We ran HSE06 on La2ScLuO6 (Pm) (+1% uniaxial strain along [001]) and found that its calculated band gap E$_{g}$ is 5.24 eV.

When Ca1 Hg2 Sb2 (I4/mmm) (8 GPa) is calculated with r²SCAN, the calculated band gap E$_{g}$ is 0.00 eV.